Calculated properties

| formula | space group | case | theory | result |
|---|---|---|---|---|
| Ag₂B₂SSe₃(100) | C2, monoclinic | 4.5 Å thick layer | HSE | mean NN distance 2.078 Å; vertical distance between the film's topmost and bottommost nuclei 5.044 Å; smallest interatomic separation 1.871 Å |
| Ni₂PdB(001) | Cmcm, orthorhombic | 13.3 Å thick layer | r²SCAN | mean NN distance 2.080 Å; vertical distance between the film's topmost and bottommost nuclei 12.26 Å; smallest interatomic separation 1.992 Å |
| SrSc4Zn5 | P4/mmm | (101) surface, 10.0 Å film | r²SCAN | mean NN distance 2.853 Å; vertical distance between the film's topmost and bottommost nuclei 9.370 Å; smallest interatomic separation 2.740 Å |
| NiIr₂Ge₄ | - | (001)-cut slab, thickness ≈ 11 Å, indices referred to the ordered cell, Ru substituted for the outermost Ir | GGA-PBEsol | mean NN distance 2.381 Å; z_max − z_min of the atomic positions 8.752 Å; substituent–host nearest-neighbor distance in the film 2.432 Å |
| Hg2As3Br | C2/c | (010) surface, 9.3 Å film | r²SCAN | mean NN distance 2.616 Å; vertical distance between the film's topmost and bottommost nuclei 8.677 Å; smallest interatomic separation 2.406 Å |
| Mo₃Ta₄(100) | C2/m, monoclinic | 5.1 Å thick layer | r²SCAN | mean NN distance 2.656 Å; vertical distance between the film's topmost and bottommost nuclei 3.880 Å; smallest interatomic separation 2.610 Å |
| BaAu3Bi3 | P63/m | (0001) surface, 7.2 Å film | GGA-PBEsol | mean NN distance 2.874 Å; vertical distance between the film's topmost and bottommost nuclei 5.584 Å; smallest interatomic separation 2.785 Å |
| beta-polonium(101̄0) | - | 6.9 Å thick layer | GGA-PBEsol | mean NN distance 3.098 Å; vertical distance between the film's topmost and bottommost nuclei 5.002 Å; smallest interatomic separation 3.067 Å |